Computed values

With r2SCAN+U, we obtain for hexagonal Sr5Cr3O12Cl [P63] an average chromium spin moment with its induced spin polarisation included of 1 μ_B.
Calculations on AgNb2F12 [P-1] with r2SCAN+rVV10 yield an average silver spin moment with its induced spin polarisation included of 1 μ_B.